Calculated properties

r²SCAN+rVV10 gives monoclinic AgAs5Si3 (P2_1/c) a formation energy of -0.04 eV/atom.

r²SCAN gives trigonal Ge3In5 (P-3) a formation energy of 0.03 eV/atom.